DFT results

tetragonal Ti3Re2Sn(001) (No. 123) | r2SCAN meta-GGA | surface energy: 1.36 J/m²
tetragonal Zr2Ge (No. 140) | r2SCAN+rVV10, Reuss's bound at 300 K | r2SCAN Reuss-averaged bulk modulus at 300 K: 125.9 GPa
monoclinic SnS3 (No. 11) | HSE06 hybrid DFT | calculated E_gap: 0.83 eV
tetragonal MoBe4(110) (No. 139) | r2SCAN meta-GGA | surface energy: 2.80 J/m²